Q: What does r²SCAN give for the (1 0 0) surface of CoNiSi₂ [P2₁] (4.4 Å film)?
A: The E_surf is 1.44 J/m².

Task: estimate the PET-MAD-S 1.6 (machine-learned potential) result for the (1 0 0) surface of IrRh₂Sn [I4/mmm] (4.0 Å film).
Answer: E_surf 1.70 J/m²

Task: estimate the PBE+D3(BJ) result for the (0 1 0) surface of In₅P₂AsSb₂ [Cm] (8.7 Å film) (remark: doubtful: it includes the strain energy of another functional's geometry).
Answer: E_surf 0.65 J/m²

Q: What does r²SCAN give for WSiO₄ [I4₁md]?
A: The enthalpy of formation is -2.27 eV/atom.